Calculated properties

| Compound | Space group | Functional | Minimum distance from Sb to its nearest neighbors [Å] | Longest Sb–X distance (X = first-shell neighbor) [Å] |
|---|---|---|---|---|
| ScK2SbTe3S | Pm, no. 6 | r²SCAN | 2.897 | 3.200 |
| In5PAs2Sb2 | C2/m, no. 12 | r²SCAN | 2.975 | 3.113 |
| SbTe5 | P2/m, no. 10 | r²SCAN | 3.096 | 3.131 |
| SbNO | Cc, no. 9 | r²SCAN | 1.926 | 1.941 |
| Ga2In3P2Sb3 | C2, no. 5 | r²SCAN | 2.646 | 2.829 |
| Al3InSb2As2 | Cm, no. 8 | r²SCAN | 2.600 | 2.747 |
| Ga3AlP2Sb2 | C2, no. 5 | r²SCAN | 2.631 | 2.650 |